Relaxed structures from a DFT study of a free-standing 1.07 nm thick (100) film of Al2Sc (Fd-3m); 11 atomic layers, both faces Al-terminated

They can include metastable forms, forms that only their symmetry keeps from distorting, and reference structures, such as a clean host or a free molecule. Many lattices were held, and may come from another functional.

A film (12 Al and 5 Sc atoms), relaxed in PBEsol:
17
Lattice="5.3436 0 0 0 5.3436 0 0 0 24.4" pbc="T T F"
Al 0 1.38 7.482
Al 0 3.964 7.482
Sc 2.672 2.672 8.49
Al 1.322 0 9.364
Al 4.022 0 9.364
Sc 0 2.672 10.3
Al 2.672 1.333 11.257
Al 2.672 4.01 11.257
Sc 0 0 12.2
Al 1.333 2.672 13.143
Al 4.01 2.672 13.143
Sc 2.672 0 14.1
Al 0 1.322 15.036
Al 0 4.022 15.036
Sc 2.672 2.672 15.91
Al 1.38 0 16.918
Al 3.964 0 16.918

A film (12 Al and 5 Sc atoms), relaxed in r2SCAN:
17
Lattice="5.3436 0 0 0 5.3436 0 0 0 24.4" pbc="T T F"
Al 0 1.375 7.472
Al 0 3.969 7.472
Sc 2.672 2.672 8.463
Al 1.319 0 9.362
Al 4.025 0 9.362
Sc 0 2.672 10.294
Al 2.672 1.332 11.255
Al 2.672 4.012 11.255
Sc 0 0 12.2
Al 1.332 2.672 13.145
Al 4.012 2.672 13.145
Sc 2.672 0 14.106
Al 0 1.319 15.038
Al 0 4.025 15.038
Sc 2.672 2.672 15.937
Al 1.375 0 16.928
Al 3.969 0 16.928
